Calculated properties

DFT-r2SCAN gives YIr2Si2 (space group P4/nmm) a rms displacement along one axis at 298 K (Y) of 0.078 Å, a rms displacement along one axis at 298 K (Ir) of 0.066 Å and a rms displacement along one axis at 298 K (Si) of 0.075 Å.
DFT-r2SCAN gives CoNiSi<sub>4</sub> (space group P4/mmm) a rms displacement along one axis at 298 K (Co) of 0.059 Å, a rms displacement along one axis at 298 K (Ni) of 0.063 Å and a rms displacement along one axis at 298 K (Si) of 0.065 Å.
r²SCAN+U gives ScWO<sub>4</sub> (space group Cmmm) a rms displacement along one axis at 298 K (Sc) of 0.067 Å, a rms displacement along one axis at 298 K (W) of 0.055 Å and a rms displacement along one axis at 298 K (O) of 0.075 Å.
r²SCAN+rVV10 predicts that calcium iodide (CaI<sub>2</sub>) (space group P-3m1) has a rms displacement along one axis at 298 K (Ca) of 0.153 Å and a rms displacement along one axis at 298 K (I) of 0.153 Å.
r²SCAN+U predicts that spinel manganese ferrite (space group Fd-3m) has a rms displacement along one axis at 298 K (Mn) of 0.073 Å, a rms displacement along one axis at 298 K (Fe) of 0.070 Å and a rms displacement along one axis at 298 K (O) of 0.074 Å.
DFT-r2SCAN gives CsBO2 (space group R-3c) a rms displacement along one axis at 298 K (Cs) of 0.165 Å, a rms displacement along one axis at 298 K (B) of 0.143 Å and a rms displacement along one axis at 298 K (O) of 0.164 Å.
r²SCAN+U gives Ca2NbWO6 (space group P21/c) a rms displacement along one axis at 298 K (Ca) of 0.085 Å, a rms displacement along one axis at 298 K (Nb) of 0.056 Å, a rms displacement along one axis at 298 K (W) of 0.053 Å and a rms displacement along one axis at 298 K (O) of 0.083 Å.
DFT-r2SCAN predicts that SrSnSiO<sub>5</sub> (space group C2/c) has a rms displacement along one axis at 298 K (Sr) of 0.117 Å, a rms displacement along one axis at 298 K (Sn) of 0.062 Å, a rms displacement along one axis at 298 K (Si) of 0.064 Å and a rms displacement along one axis at 298 K (O) of 0.087 Å.
DFT-r2SCAN gives lithium dihydrogen phosphate (LiH<sub>2</sub>PO<sub>4</sub>) (space group Pna2<sub>1</sub>) a rms displacement along one axis at 298 K (Li) of 0.120 Å, a rms displacement along one axis at 298 K (H) of 0.162 Å, a rms displacement along one axis at 298 K (P) of 0.098 Å and a rms displacement along one axis at 298 K (O) of 0.123 Å.
DFT-r2SCAN predicts that TiMnCoSi (space group F-43m) has a rms displacement along one axis at 298 K (Ti) of 0.053 Å, a rms displacement along one axis at 298 K (Mn) of 0.051 Å, a rms displacement along one axis at 298 K (Co) of 0.054 Å and a rms displacement along one axis at 298 K (Si) of 0.059 Å.
r²SCAN+rVV10 predicts that Cd<sub>2</sub>SnAs<sub>4</sub> (space group Pnma) has a rms displacement along one axis at 298 K (Cd) of 0.135 Å, a rms displacement along one axis at 298 K (Sn) of 0.108 Å and a rms displacement along one axis at 298 K (As) of 0.111 Å.
r²SCAN+U gives GdTi2O5 (space group Pbam) a rms displacement along one axis at 298 K (Gd) of 0.070 Å, a rms displacement along one axis at 298 K (Ti) of 0.064 Å and a rms displacement along one axis at 298 K (O) of 0.084 Å.